Calculated properties

At the r²SCAN level, Sn_Si–V_Si in α-quartz silicon(IV) oxide (net spin 1 μB at charge -1 and 0 μB at charge -2, in a metastable form at charge -2) (remark: the same atoms are lower as another defect; it has rearranged away from the named sites; one vibration describes it poorly; such values missed their lab check) shows a Huang Rhys factor (charge -1, from the geometry of charge -2) of 32, an effective phonon energy (charge -1, along the -1/-2 configuration coordinate) of 29 meV, a Huang Rhys factor (charge -2, from the geometry of charge -1) of 49, an effective phonon energy (charge -2, along the -1/-2 configuration coordinate) of 33 meV, an emission width at 0 K (electron capture at charge -1) of 0.50 eV and an emission width at 0 K (hole capture at charge -2) of 0.49 eV.
At the HISS level, Fe_Ga–H_i in gallium mononitride (GaN) (net spin 5 μB at charge +1 and 4 μB at charge 0, in a metastable form at charge +1) (remark: one vibration describes it poorly; such values missed their lab check) shows a Huang Rhys factor (charge +1, from the geometry of charge 0) of 12, an effective phonon energy (charge +1, along the +1/0 configuration coordinate) of 55 meV, a Huang Rhys factor (charge 0, from the geometry of charge +1) of 22, an effective phonon energy (charge 0, along the +1/0 configuration coordinate) of 58 meV and an emission width at 0 K (hole capture at charge 0) of 0.28 eV.
At the DD-r²SCAN level, O_i in ordered Hf0.5Zr0.5O2 in Pc (net spin 0 μB at charge +2 and 1 μB at charge +1, in a metastable form at charge +2) (remark: one charge is never the lowest (negative U); one vibration describes it poorly; from an extrapolated curve; such values missed their lab check) shows a Huang Rhys factor (charge +2, from the geometry of charge +1) of 25.
At the HISS level, C on O's site in monoclinic ZrO2 in P21/c (on the O site with 3 Zr neighbours at a mean 2.09 Å, net spin 1 μB at charge +3 and 2 μB at charge +2) (remark: it has rearranged away from the named sites; one charge is never the lowest (negative U); the spin is unsure; one vibration describes it poorly; such values missed their lab check) shows a Huang Rhys factor (charge +3, from the geometry of charge +2) of 26, an effective phonon energy (charge +3, along the +3/+2 configuration coordinate) of 85 meV and an effective phonon energy (charge +2, along the +3/+2 configuration coordinate) of 34 meV.